## monoclinic Ca2HfZrSbP3 in Pm, #6, -0.5% biaxial strain in the (001) plane
PET-MAD-S 1.6 (machine-learned potential) results
remark: without LO-TO splitting
highest zone-center phonon frequency: 315 cm-1

## trigonal K2BaO2 in P-3m1, #164
vdW-DF-cx results
volume: 21.2 Å³/atom